First-principles data

compound & case & method & remark & result \\
\hline
SiMeCl3 adsorbed on bare W(110) & coverage 0.88 per nm², intact & r2SCAN+rVV10 & this method missed its lab check; at best metastable, as a reacted form is lower in r2SCAN+rVV10 & adsorption energy (negative if bound) -0.78 eV \\
SOCl2 adsorbate on the (0001) surface of α-quartz SiO2 with a geminal silanol coverage of 9.7 per nm² & molecular adsorption, coverage 0.70 nm⁻² & ωB97M-V//r2SCAN+rVV10 & the same calculation in r2SCAN+rVV10 missed its lab check & adsorption energy (negative if bound) -0.41 eV \\
SiMe2(NMe2)2 adsorbed on AlN(0001), with NH2 on three in four of the top Al atoms and NH3 on the rest & molecular adsorption, coverage 1.00 nm⁻² & rev-vdW-DF2//r2SCAN+rVV10 & not checked against measurements; the slab has an unscreened polarization field & adsorption energy (negative if bound) -0.50 eV \\
Sn(NMe2)4 adsorbed on Si(111), with one H on each top Si atom & coverage 0.87 per nm², intact & RPBE-D3//r2SCAN+rVV10 & not checked against measurements & adsorption energy (negative if bound) -0.48 eV \\
Y(MeCp)3 adsorbed on bare Cu(111) & molecular adsorption, coverage 0.67 nm⁻² & rev-vdW-DF2 & the same calculation in r2SCAN+rVV10 missed its lab check & adsorption energy (negative if bound) -0.98 eV \\
Hf(OEt)4 adsorbed on β-Si3N4(0001) with 6.0 NH2 and 6.0 NH per nm² & molecular adsorption, coverage 0.67 nm⁻² & RPBE-D3//r2SCAN+rVV10 & not checked against measurements; counts from the monomer, though the vapour can be largely dimers & adsorption energy (negative if bound) -1.35 eV \\
Cl/NiSi(111) (Ni/Si termination, O precoverage 10.4 nm⁻²) & supercell area of 1.16 nm² & RPBE//rev-vdW-DF2 & the same calculation in rev-vdW-DF2 missed its lab check on clean surfaces; the surface itself rearranges; the layer rearranges into a lower form than its reference; an adsorbed state may be short-lived; the layer has a lower arrangement that the search missed; the search may have missed a lower arrangement of the layer; may include a further rebuilding of the surface & adsorption energy (negative if bound) -3.17 eV; change in adsorption energy from the clean surface (positive if weaker) 0.28 eV \\
Mo(CO)6 adsorbed on TiN(111) with a full monolayer of NH at the next N lattice sites & molecular adsorption, coverage 1.08 nm⁻² & rev-vdW-DF2 & not checked against measurements; an idealized termination & adsorption energy (negative if bound) -0.37 eV \\